PBE predicts that LiCrVF₆ (space group P4₂nm, #102) has a largest local moment of 2.71 μB, a saturation magnetization of 0.67 T and an E(lowest non-FM order) − E(FM) of 6 meV per magnetic atom.

r2SCAN predicts that MnIrAl (space group P63/mmc) has a total magnetic moment per atom of 0.00 μ_B/atom.

r2SCAN gives thiospinel CoRh₂S₄ (space group Fd-3m, #227) a ΔH_f of -0.61 eV per atom.

PBE predicts that β-TeO₃ has a total magnetic moment per atom of 0.00 μ_B/atom.

PBEsol predicts that K₄PbO₃ (space group P2₁, #4) has a crystallographic density D_x of 3.67 g/cc.

r2SCAN+U gives M'-LuTaO₄ (space group P2/c, #13) a calculated minimum direct energy gap of 4.96 eV.

HSEsol gives Cs₂Pt (space group P6₃/mmc, #194) a ΔH_f of 0.02 eV per atom.

r2SCAN+rVV10 gives Rb2PtC2 (space group P-3m1) an E_hull (compound itself excluded from the hull) of -34 meV/atom.

r2SCAN predicts that quadruple perovskite NdCu₃Ru₄O₁₂ (remark: 4f levels left out) has a calculated bandgap energy of 0.00 eV.

r2SCAN predicts that Cs₂GdYCl₆ (space group Fm-3m, #225) has a ΔH_f of -2.25 eV per atom.

r2SCAN gives Zr₃Ti₂PtSn₃ (space group P6₃/mcm, #193) a total magnetic moment per atom of 0.23 μ_B/atom.

r2SCAN+rVV10 predicts that CrTiV₂O₆ (space group R3, #146) has a crystallographic density D_x of 4.96 g/cc, an E_hull (compound itself excluded from the hull) of 1 meV/atom and an atomization energy per atom of 6.38 eV per atom.

r2SCAN gives CdSO₄ (space group P3₁21, #152) a crystallographic density D_x of 4.70 g/cc, an E_hull (compound itself excluded from the hull) of 33 meV/atom and an atomization energy per atom of 4.06 eV per atom. When CdSO4 (orthorhombic, Pmn21) is measured, the density is 4.691 g/cm³.

r2SCAN gives NiPdHg₄ (space group P4/mmm, #123) a bulk modulus B of 80 GPa.

r2SCAN gives LiOsWO₆ (space group P-42₁m, #113) a crystallographic density D_x of 8.13 g/cc, an E_hull (compound itself excluded from the hull) of 32 meV/atom and an atomization energy per atom of 5.71 eV per atom.

r2SCAN+rVV10 predicts that YZrSb (space group I4/mmm, #139) (element: F) has an average F binding energy at interstitial sites of 5.21 eV per atom, a relative volume change on filling with fluorine of 7.6 %, a number of F atoms inserted per formula unit of 1, a ΔE vs. competing phases (F-filled host) of 161 meV/atom and a mean fluorine binding energy in the F-filled host of 5.21 eV.